Simulation summary

MnNbO4 (No. 119) | r2SCAN+U | imaginary part of the dielectric constant due to interband transitions at 3 eV: 2.8 | imaginary part of the dielectric constant due to interband transitions at 5 eV: 5.6
BaBiP2Pd4 (No. 123) | r2SCAN meta-GGA | imaginary part of the dielectric constant due to interband transitions at 3 eV: 8.3 | imaginary part of the dielectric constant due to interband transitions at 5 eV: 6.2
ZrTi2TaN4 (P2/m) | r2SCAN meta-GGA | imaginary part of the dielectric constant due to interband transitions at 0.5 eV: 62 | imaginary part of the dielectric constant due to interband transitions at 0.75 eV: 16 | imaginary part of the dielectric constant due to interband transitions at 1 eV: 8.0 | imaginary part of the dielectric constant due to interband transitions at 1.25 eV: 5.4 | imaginary part of the dielectric constant due to interband transitions at 1.5 eV: 4.4 | imaginary part of the dielectric constant due to interband transitions at 2 eV: 2.5
Ca5PdPt4 (P4/mmm) | r2SCAN meta-GGA | imaginary part of the dielectric constant due to interband transitions at 0.5 eV: 48 | imaginary part of the dielectric constant due to interband transitions at 0.75 eV: 40 | imaginary part of the dielectric constant due to interband transitions at 1 eV: 51 | imaginary part of the dielectric constant due to interband transitions at 1.25 eV: 54 | imaginary part of the dielectric constant due to interband transitions at 1.5 eV: 33 | imaginary part of the dielectric constant due to interband transitions at 2 eV: 12